Computed values

AlH3 in Pnnm, #58, neutral hydrogen vacancy (V_{H}) (site 2 of 4), 48-atom supercell by PBE+D3(BJ) -> net spin magnetisation per cell 1 μ_B, largest local spin magnetic moment μ_spin 0.083 μ_B
MoGeSi in I4mm, #107 by DFT-PBEsol -> unit-cell edge length a 3.245 Å, c lattice constant 8.010 Å